With r2SCAN+rVV10, we obtain for the reaction [C2H3O2]* + Ru(tmm)(CO)3 → [C2H3O2]Ru(tmm)(CO)2* + CO (Ru(tmm)(CO)3 = tricarbonyl(trimethylenemethane)ruthenium) at a full inhibitor layer of acetic acid (bound by AcOH + OH* → C2H3O2* + H2O; 0.7 per nm²) on methylated amorphous SiO2 as a model for SiOCH, with 2.8 Si–CH3 nm⁻² and 1.4 OH nm⁻² (1.45 nm² surface unit cell) (remark: an unconfirmed saddle; one patch of a glass that a learned potential made; the slab may have a lower form) a Bader charge of the reacting O atom at the transition state of -1.21 e, a Bader charge of the reacting Ru atom at the transition state of 0.89 e and a Bader charge of the reacting C atom at the transition state of 1.17 e.

Calculations on an O atom (bonded to 2 In and 1 Zn; 3.69 Å from the defect) at interstitial H (charge +1; as a hydroxyl; nearest metals Ga at 2.3 Å, Ga at 2.4 Å, In at 2.6 Å, Ga at 3.0 Å and Ga at 3.0 Å) in InGaZnO4 quenched into the amorphous state at 3 K ps⁻¹ with r2SCAN meta-GGA (remark: not checked against measurements; a learned potential made the glass; without the cell's charged background, about 0.2 eV higher per unit of positive charge; with the core hole its sign may differ) yield an initial-state O 1s binding-energy shift (relative to its element's mean in the defect-free film) of -0.11 eV and an initial-state O 1s binding-energy shift (relative to the same atom without the defect) of 0.01 eV.

Calculations on GaN (wurtzite), Li content 8.33% and Si content 16.7% of cation sites (no applied stress, one SQS realization with cell contents Ga36Si8Li4N48) with HSE06 hybrid DFT (remark: not checked against measurements) yield an electromechanical coupling kt² of 1.7 %.

Calculations on Si-Si scission by F⁻(aq) (Si model cluster: SiF3-SiH3) (associative pathway, 3 additional explicit waters, etchant concentration 1 mol/L) with DLPNO-CCSD(T)/CBS//B3LYP-D4 plus ωB97M-V/SMD solvation (remark: this method missed its lab check; the change with temperature is unreliable) yield a log10 of the Eyring rate per bond in s⁻¹ (80 °C, 1 mol/L of etchant) of 0.6.

With DFT (PBEsol), we obtain for GaN (wurtzite), Zn content 8.33% and Nb content 4.17% of cation sites (fully relaxed, one Ga42Zn4Nb2N48 SQS, lowest unconstrained polarization switching pathway found for 48 f.u.) (remark: not checked against measurements) a switching barrier of 106.5 meV per formula unit.

With r2SCAN + harmonic transition-state theory, we obtain for N-vacancy defect near the interface between Al2O3 and Al0.25Ga0.75N(0001) (4.0 Å into the Al0.25Ga0.75N from interface 1, the Ga face, (0001), of Al0.25Ga0.75N against Al2O3, total charge +2, reaction: H in the N vacancy → the vacancy + H on a nearby anion) (remark: one path at one site in one model; the products have a lower arrangement; only H's modes are counted; no tunnelling; not checked against measurements) a kinetic isotope effect on the reverse rate, hydrogen over deuterium (at 125 °C) of 3.9 and a kinetic isotope effect on the reverse rate, hydrogen over deuterium (at 400 °C) of 2.4.

With optB88-vdW//rev-vdW-DF2, we obtain for the Ru(PF3)5/H2 process for Ru, Ru(PF3)5(g) + 15 H2(g) → Ru(s) + 5 PH3(g) + 15 HF(g) (remark: this method missed its lab check, putting depositions too far uphill) an electronic reaction energy of 10.01 eV, a reaction free energy with each gas at 1 bar (200 °C) of 6.57 eV, a reaction free energy with each gas at 1 bar (300 °C) of 5.65 eV and a reaction free energy with each gas at 1 bar (400 °C) of 4.77 eV.

Calculations on the reaction SiH2N(CH3)2* → N(CH3)2* + SiH2* on W(110) with harmonic transition-state theory on RPBE//rev-vdW-DF2 yield a log10 of the forward rate constant in s⁻¹ (200 °C) of 10.5, a log10 of the forward rate constant in s⁻¹ (300 °C) of 11.1, a log10 of the forward rate constant in s⁻¹ (400 °C) of 11.5 and a log10 of the backward rate constant in s⁻¹ (300 °C, per site at unit coverages) of 7.1.

With r2SCAN meta-GGA, we obtain for an O atom (bonded to 2 In and 1 Zn; 3.33 Å from the defect) at an O vacancy (charge 0; the missing O was bonded to 4 In; nearest metals In at 1.9 Å, In at 2.2 Å, In at 2.6 Å, In at 2.7 Å and Zn at 3.2 Å) in amorphous In-Ga-Zn-O (In:Ga:Zn = 2:1:1) (remark: not checked against measurements; a learned potential made the glass; with the core hole its sign may differ) an initial-state O 1s binding-energy shift (relative to its element's mean in the defect-free film) of -0.48 eV and an initial-state O 1s binding-energy shift (relative to the same atom without the defect) of 0.07 eV.

With a mean-field microkinetic model on rev-vdW-DF2 (worse than guessing on published processes), we obtain for thermal atomic layer deposition of MoSi2 from MoF6 followed by SiH2I2 on the Si-terminated (112) surface of tetragonal MoSi2 (doses: 10 Pa for 2 s then 100 Pa for 10 s, with 5 s purges) (remark: this model missed its lab check; saturation is unsure, as dense layers rebuild the surface; no growth of MoSi2; that may be false, as this functional puts deposition too far uphill) a net Mo growth per cycle (200 °C) of 0.00 atoms/nm², a net Si growth per cycle (200 °C) of 0.00 atoms/nm², a net Mo growth per cycle (300 °C) of 0.00 atoms/nm², a net Si growth per cycle (300 °C) of 0.00 atoms/nm², a net Mo growth per cycle (400 °C) of 0.00 atoms/nm² and a net Si growth per cycle (400 °C) of 0.00 atoms/nm².

With harmonic transition-state theory on r2SCAN+rVV10//rev-vdW-DF2, we obtain for the ligand dissociation step (cyclo[C(CHCH3)CHCHCHCH])Ir(CHD)(ad) → cyclo[C(CHCH3)CHCHCHCH](ad) + Ir(CHD)(ad) on the (211) facet of Ir (chd: 1,3-cyclohexadiene) (remark: the same calculation in rev-vdW-DF2 missed its lab check on barriers; an earlier saddle may be higher; no saddle, and the path may rise further) a log10 of the forward rate constant in s⁻¹ (200 °C) of 11.6, a log10 of the forward rate constant in s⁻¹ (300 °C) of 11.8, a log10 of the forward rate constant in s⁻¹ (400 °C) of 11.9 and a log10 of the backward rate constant in s⁻¹ (300 °C, per site at unit coverages) of 4.4.

With r2SCAN-D4/SMD//B3LYP-D4, we obtain for the aqueous reaction H3PO4 + H6O5Si3 (SMILES O[Si]1(O)O[SiH2]O[SiH2]O1) → Si(OH)2(OP(O)(OH)2)(OSiH2OSiH2OH) (non-ionized species at 1 mol·L⁻¹ in pure water, solvent not modeled explicitly) (remark: checked against only a few measurements) a Gibbs energy of reaction at 25 °C of 8.9 kJ/mol.